Q: What does revPBE give for InGaSb2 [Cm]?
A: The density of states within about 0.2 eV of the Fermi level is 0.403 states/eV per atom and the mean Fermi velocity is 8.993 10⁵ m/s.

Task: estimate the rev-vdW-DF2 result for trigonal PbGe2C [P3m1, trigonal].
Answer: density of states within about 0.2 eV of the Fermi level 0.509 states/eV per atom and mean Fermi velocity 6.381 10⁵ m/s

Task: estimate the WC result for orthorhombic TiZrSi2 [Pmmm, orthorhombic] (at 16 gigapascals).
Answer: density of states within about 0.2 eV of the Fermi level 0.478 states/eV per atom and mean Fermi velocity 5.279 10⁵ m/s

Task: estimate the WC result for hexagonal CuCo [P-6m2, hexagonal] ([11-20] axis strained uniaxially by -1%).
Answer: density of states within about 0.2 eV of the Fermi level 1.018 states/eV per atom, mean Fermi velocity 3.109 10⁵ m/s, spin polarisation near the Fermi level -65.17 % and largest spin moment on one atom 1.573 μB

Q: What does GGA-PBE give for rhombohedral CrCdSe2 [R3m, rhombohedral] ([11-20] axis strained uniaxially by +1%)?
A: The density of states within about 0.2 eV of the Fermi level is 0.519 states/eV per atom, the mean Fermi velocity is 3.044 10⁵ m/s, the spin polarisation near the Fermi level is 100 % and the largest spin moment on one atom is 3.964 μB.

Task: estimate the r²SCAN result for trigonal PtSnTaS6 [P3m1, trigonal].
Answer: density of states within about 0.2 eV of the Fermi level 0.224 states/eV per atom

Q: What does r2SCAN+rVV10 give for WNbS4 [P-6m2]?
A: The density of states within about 0.2 eV of the Fermi level is 0.420 states/eV per atom.

Task: estimate the GGA-PBEsol result for orthorhombic WTiSi4 [Amm2, orthorhombic] ([100] axis strained uniaxially by +1%).
Answer: density of states within about 0.2 eV of the Fermi level 0.523 states/eV per atom, energy relative to the unstrained cell 0.675 meV/atom and uniaxial stress, positive in tension 1.645 GPa